Simulation summary

monoclinic lanthanum yttrium oxide (P2$_{1}$/m) by mBJ (remark: doubtful) => mean electron mass 6.47 electron masses